Simulation summary

When Ba2 Ge1 Mg2 Si1 (space group Pmc21) is calculated with DFT-PBEsol, the bulk elastic modulus is 37 GPa.
We ran DFT (LDA) on Pt1 Si1 Zn1 (space group F-43m) and found that its formation energy per atom is -0.45 eV per atom.